Simulation summary

Crystal  Space group  Case  Theory  Remark  Formation energy from the elements [eV per atom]
CoSiV  F-43m  -  PET-OMat-S (machine-learned potential)  -  -0.54
NbS$_{3}$SeW  P3m1  -  LDA  doubtful: it includes the strain energy of another functional's geometry  -1.02
CO$_{4}$Si  P6$_{3}$mc  -  SevenNet-0 (machine-learned potential)  -  -1.74
LiPtSi  F-43m  -  SevenNet-l3i5 (machine-learned potential)  -  -0.59
Br$_{6}$ScV  P-31m  -  vdW-DF-cx  -  -1.67
cubic HfO$_{3}$Pb  Pm-3m  initialized in Pm-3m symmetry  SevenNet-0 (machine-learned potential)  -  -2.58
BrPRbSc  R3m  -  r2SCAN  -  -1.49
TaMoS2Se2  P3m1  -  PET-OMAD-S (machine-learned potential)  doubtful: it includes the strain energy of another functional's geometry  -0.90
GaInO$_{2}$  P-6m2  -  AM05  doubtful: it includes the strain energy of another functional's geometry  -1.20
LiIrGa2  Fm-3m  -  PBEsol  -  -0.51
CaO$_{6}$Ta$_{2}$  P4$_{2}$/mnm  -  r2SCAN  doubtful: it includes the strain energy of another functional's geometry  -3.20
In$_{3}$Pt$_{3}$Sn$_{2}$  Pmm2  -  PBEsol  doubtful: it includes the strain energy of another functional's geometry  -0.15